Calculated properties

DFT-PBEsol gives Ta2MoVC4 (C2/m) (+1% (001) biaxial strain) a calculated E_gap of 0.0 eV. DFT-PBE gives C14 ScOs2 (ε_[1-100] = +1.5%, uniaxial) (remark: doubtful: the k-mesh, or the interpolation on it, may be too coarse) a strain energy of 2.223 meV per atom and a stress along the uniaxial loading direction (positive for tension) of 2.489 GPa. PBE+D3(BJ) predicts that TiMoSe2Te2 (P-6m2) has a ρ of 6.909 g/cm3, a mean distance to the closest neighbouring atom of 2.647 angstrom, a lattice constant a of 3.409 angstrom, a cell length c of 13.30 angstrom and an average nearest-neighbor distance at the 6-coordinate Ti site of 2.738 angstrom. PET-OMat-S (machine-learned potential) predicts that HfW2TiO8 (Pmmm) (-1.6% (010) biaxial strain) (remark: doubtful: it relaxed to a cell whose proportions differ from the given one's by over 8%) has a volume of 12 A^3/atom. DFT-PBEsol gives Y4PdGe8 (Pmm2) (at a pressure of 5 GPa) a lattice constant a of 3.901 angstrom, a b of 3.984 angstrom, a cell length c of 15.91 angstrom, a ρ of 7.006 g/cm3, a mean distance to the closest neighbouring atom of 2.658 angstrom and an average Y-site bond length (first coordination sphere) of 3.042 angstrom. DFT (LDA) predicts that Sc2CS (R3m) has a lowest q = 0 optical phonon frequency ν_opt (minus sign if imaginary) of 12.53 cm-1. r²SCAN+D3(BJ) predicts that Hg2Zn5S6Te (R3m) (-1% (0001) biaxial strain) has a strain energy of 1.676 meV per atom and a mean biaxial stress (tension positive) of -1.196 GPa. MACE-MPA-0 (machine-learned potential) predicts that Ti3Co3PbSi2 (P-62m) has a bulk modulus K of 133 GPa.